First-principles data

Compound & Space group & Functional & Result \\
\hline
La2Cu2O2TeS & P4mm & r²SCAN & S 3p electron count per atom (filled states) 4.9; occupied S 3p band centre relative to the VBM -4.18 eV \\
NaLi3Zn4F12 & Im-3 & r²SCAN & Zn 3d electron count per atom (filled states) 10; occupied Zn 3d band centre relative to the VBM -3.07 eV; F 2p electron count per atom (filled states) 5.8; occupied F 2p band centre relative to the VBM -2.88 eV \\
Mg2CoNiAs2 & Ibam & r²SCAN & Co 3d electron count per atom (filled states) 8.0; occupied Co 3d band center relative to the Fermi level -2.07 eV; Ni 3d electron count per atom (filled states) 9.0; occupied Ni 3d band center relative to the Fermi level -2.18 eV; As 4s electron count per atom (filled states) 1.7; occupied As 4s band center relative to the Fermi level -12.09 eV \\
HfPd3Ga2 & P-3m1 & r²SCAN & Hf 5d electron count per atom (filled states) 2.8; occupied Hf 5d band center relative to the Fermi level -3.23 eV; Pd 4d electron count per atom (filled states) 9.2; occupied Pd 4d band center relative to the Fermi level -3.89 eV; Ga 4s electron count per atom (filled states) 1.1; occupied Ga 4s band center relative to the Fermi level -7.43 eV \\